Compound & Space group & Method & Remark & CBM effective mass [m_e] \\
\hline
Cd4ZnTe5 & I-4 & GAM & - & 0.07 \\
scandium orthotantalate & P2/m, no. 10 & r2SCAN+D3(BJ) & doubtful & 1.48 \\
Rb$_{2}$NaIrCl$_{6}$ & P$\bar{3}$m1, no. 164 & r2SCAN-L & - & 1.48 \\
Sb$_{4}$SiSe$_{2}$S$_{6}$ & R3m, no. 160 & PBEsol+D3 & doubtful & 0.27 \\